Simulation summary

Q: What does an optimally tuned hybrid (PBE-based) give for Cd2Ta2O7 (Fd-3m)?
A: The short-range HFX fraction α_SR (tuned) is 22.4 % and the ⟨r²⟩ − ⟨r⟩² of the Wannier function used for tuning is 1.20 Å².